Computed values

HfZr4Se10 in C2/m, sheet, 1 layer; rVV10 (remark: doubtful); average electron effective mass 0.38 m_0
Ba$_2$AuO$_2$Cl in #166, V$_{Ba}^{×}$, 42-atom cell, from the pure elements; mBEEF (remark: doubtful: it includes the strain energy of another functional's geometry); formation energy E$_f$ 7.52 eV
alpha-Li$_2$O, Si$_{O}$, 1 in 16; r²SCANh (remark: doubtful); theoretical widest gap in the density of states around E$_F$ 1.919 eV; vs experiment: undoped Li2O (Fm-3m): band gap 8.0 eV (single crystal)
TaMo$_2$ in #164, V$_{Ta}^{×}$, 36-atom cell, Mo-rich; PET-MAD-S 1.6 (machine-learned potential); formation energy E$_f$ 3.99 eV
Y2Au2ZnHg2 in Cm; HSE12; theoretical electronic band gap 0.00 eV
monoclinic Y$_2$O$_3$ in #12, (0 0 1) facet, 14.0 Å film; r²SCAN; surface energy γ 2.46 J m⁻²; vs experiment: Y2O3 (monoclinic, C2/m): mean surface energy 2.78 J/m² (surface enthalpy)
AcLaS$_4$, (010)-oriented slab, about 8 Å thick (on the ordered crystal's own axes); HSE06; theoretical E$_g$ (direct) 2.592 eV
Ba$_2$SrHf$_2$O$_7$ in #139, Ca$_{Ba}$, 1 in 4; HSE06; theoretical widest gap in the density of states around E$_F$ 5.230 eV; theoretical energy separation between the highest filled and lowest empty states 5.230 eV
LaZn$_5$Ga$_7$ in #5, V$_{Ga}^{×}$ (next to 5 Ga, 2 La and 5 Zn), 26-atom cell, from the pure elements; r²SCAN (remark: doubtful); formation energy E$_f$ -0.20 eV
ZrGe$_2$ in #11; LDA; theoretical electronic band gap 0.00 eV; vs experiment: ZrGe2 (oC12 (ZrSi2), Cmcm): band gap 0 eV (a metal, no gap)
NbTe$_4$ in #15, Lu$_{Nb}$, 1 in 8; PBEsol; lattice parameter along the a axis 9.180 Å; unit cell dimension b 9.179 Å; c lattice constant 6.886 Å; ⟨d⟩ from the doped site to its 8 NNs 2.993 Å; relative variation of the volume per atom 0.759 %
CaZn2GaAl in I-4m2, (100) surface, 6.1 Å film; r²SCAN+SOC; work function Φ 3.79 eV